Computed values

At the HSE06 + Boltzmann transport with a constant mean free path level, Nb3B4 in Immm (r2SCAN structure, axes a < b < c) (remark: the same calculation in r2SCAN missed its lab check) shows an ordinary Hall coefficient for B ∥ a and ωcτ ≪ 1 at 295 K (RH < 0 for electrons) of -2.46 ×10⁻¹⁰ m³/C, a low-field ordinary Hall constant at 295 K for a field applied along the b direction (positive if hole-like) of 0.138 ×10⁻¹⁰ m³/C, a 295 K low-field ordinary Hall coefficient (B along c, electrons negative, holes positive) of -1.41 ×10⁻¹⁰ m³/C and an ordinary Hall coefficient R0 in the weak-field limit at 295 K, averaged over directions (negative for electron-like carriers) of -1.24 ×10⁻¹⁰ m³/C. According to r2SCAN, a Ga atom (neighbours O at 1.78, 1.81 and 1.87 Å; nearest metal Ga at 2.90 Å; 1.55 Å from the defect) at an O vacancy (charge +1; the missing O was bonded to 1 In and 2 Ga; nearest metals Ga at 1.5 Å, Ga at 1.8 Å, In at 2.2 Å, Ga at 3.4 Å and In at 3.4 Å) in non-crystalline In–Ga–Zn oxide with [In]:[Ga]:[Zn] = 1:4:1 (remark: a learned potential made the glass; this form is never the stable one in HSE06) has a s-orbital spin population in the atom's PAW sphere of 0.042 electrons, an atomic p spin population (PAW sphere) of 0.073 electrons and a net spin of d character in the atom's projector augmented-wave sphere of 0.019 electrons. According to PBEsol, Ti at the Σ5 (310)[001] symmetric tilt grain boundary in fcc Cu (one solute atom per 0.81 nm²) (remark: the same calculation in r2SCAN missed its lab check) has a solute binding energy at the most stable site relative to a substitutional site in bulk Cu, negative if bound of -0.80 eV. According to LAK + Landauer transport, N at the Σ3 [1-10] symmetric tilt grain boundary with (111) boundary plane in bcc Mo (interstitial, 2.91 solute atoms per nm²) (remark: the same calculation in r2SCAN missed its lab check on pure metals' clean boundaries) has an increase in resistance-area product over the clean boundary of 0.041 fΩ m², a Sharvin-corrected specific resistance of 0.846 fΩ m², an average probability of electron reflection of 49.6 % and an area-normalised Landauer conductance, G/A of 0.5864 ×10¹⁵ S/m². According to r2SCAN+rVV10, a shorted metal-ferroelectric-metal structure of Pca2_1 Hf0.5Zr0.5O2(001) with V(110) as top and bottom electrodes (8 cation planes thick, ordered alloy, bcc V strained to fit the film, abrupt single-domain model, polarization counted from cubic fluorite, planes counted from the interface that the polarization points away from) (remark: not checked against measurements) has an out-of-plane polar cation–anion displacement in cation layer 2 of 0.26 Å, an out-of-plane polar cation–anion displacement in cation layer 3 of 0.27 Å, an out-of-plane polar cation–anion displacement in cation layer 4 of 0.27 Å, an out-of-plane polar cation–anion displacement in cation layer 5 of 0.27 Å, an out-of-plane polar cation–anion displacement in cation layer 6 of 0.27 Å and an out-of-plane polar cation–anion displacement in cation layer 7 of 0.27 Å. At the transition-state theory on optB88-vdW//r2SCAN+rVV10 level, the reaction O-H* + SiHCl3 → O-SiHCl2* + HCl on a-Si2N2O surface with 1.7 NH2 nm⁻², 3.4 OH nm⁻² and 3.4 NH nm⁻² (1.18 nm² cell, gas at 10 Pa) (remark: r2SCAN+rVV10 missed its lab check on sticking probabilities; its edge-sharing tetrahedra may be unusually reactive; one patch of a glass that a learned potential made; the slab has a lower form) shows a log10 of the fraction of impinging molecules that react at 250 °C of -3.1. According to rev-vdW-DF2, the surface reaction RhI3* → RhI2* + I* on the Si-terminated MnP-type RhSi(011) surface (axes b < a < c) (remark: this method puts whole depositions too far uphill) has a ΔE_rxn (species adsorbed separately) of -0.45 eV. According to a collision-limit estimate on ωB97M-V//PBE0-D3(BJ), the gas-phase reaction ZrCl3(OSiMe3) → ZrCl3 + OSiMe3 (remark: not checked against measurements) has a log10(k∞,max/s⁻¹) at 200 °C of -42.2, a log10(k∞,max/s⁻¹) at 300 °C of -31.4 and a log10(k∞,max/s⁻¹) at 400 °C of -23.9. According to transition-state theory on optB88-vdW//r2SCAN+rVV10, the reaction HfCl4 → HfCl3* + Cl* at a full inhibitor layer of pyridine (bound by pyridine → C5H4N* + ½ H2; 4.5 per nm²) on bare TiN(100) slab (1.78 nm² cell, gas at 10 Pa) (remark: not checked against measurements; from a constrained structure, not a true saddle; other bonds change too; the inhibitors move aside, over an unknown barrier; the product can fall back, so it assumes a further step that takes 1 s; the top may be a constrained point on the way into the layer; with estimated vibrations) has a log10 of the net rate per site in s⁻¹ at 150 °C, for this reaction in the absence of competing ones of -17.5, a log10 of the net rate per site in s⁻¹ at 250 °C, for this reaction in the absence of competing ones of -15.7 and a log10 of the net rate per site in s⁻¹ at 350 °C, for this reaction in the absence of competing ones of -15.2. According to RPBE//rev-vdW-DF2, the cleavage of chain-like *C6 into 2 *CCC on the (211) facet of Rh (chain-C6: a chain of bare carbon atoms) (remark: not checked against measurements) has a ΔE_rxn (species adsorbed separately) of -0.13 eV. At the RPBE + dilute-defect thermodynamics level, a rhodium-on-silicon antisite (Rh_Si) in rhodium silicide (Rh2Si) in Pnma, #62 (remark: not checked against measurements) shows an effective defect formation energy in the stoichiometric compound at low temperature of 1.34 eV. At the CCSD(T)//ωB97X-D3(BJ) level, the gas-phase dissociative electron attachment e⁻ + CHFClBr → CHClBr⁻ + F (remark: not checked against measurements) shows a thermodynamic threshold (T = 0 K) of 3.02 eV. According to PBEsol, 4-atom Ir nucleus on a W(110) substrate (unreacted with the surface) (remark: the same calculation in r2SCAN+rVV10 missed its lab check) has an energy of the heaped or upright form less the flat-lying form of 2.93 eV. According to harmonic transition-state theory on optB88-vdW//rev-vdW-DF2, the reaction cyclo[CH2CH2CH2CHCH]* → cyclo[CH2CH2CHCHCH]* + H* on Si-terminated C54-TiSi2(111) (remark: the same calculation in rev-vdW-DF2 missed its lab check on barriers) has a log10(k1/s⁻¹), forward step, T = 200 °C of 3.7, a log10(k1/s⁻¹), forward step, T = 300 °C of 5.4, a log10(k1/s⁻¹), forward step, T = 400 °C of 6.7, a lg(k_rev/s⁻¹) at 300 °C, site-normalised, unit coverages of 6.9 and a log10 of the reactive sticking probability at 300 °C of -6.3. At the r2SCAN on r2SCAN+rVV10 geometries level, the reaction Zr-O + H2O → Zr-OH + H-O of one molecule with one Zr-O bond in ZrO2 (amorphous) (at one 1.99 Å bond picked for a low transition state, with the attacked Zr bonded to 6 O, and the leaving O to 2 Zr at an angle of 119° to the bond) (remark: not checked against measurements; a learned potential made the glass; other bonds change too; the search is unsure in glasses with a metal) shows an energy of the molecular precursor state relative to the gas-phase molecule plus the empty glass of -0.23 eV. At the rev-vdW-DF2 with HSE06 band edges level, a substitutional antimony dopant (Sb_Ge) in Ge (with the pure elements as reservoirs) (remark: an unsure finite-size correction; not checked against measurements) shows an energy of defect formation with the Fermi level at the gap centre of 0.87 eV and a stable charge state q at midgap EF of 1 e.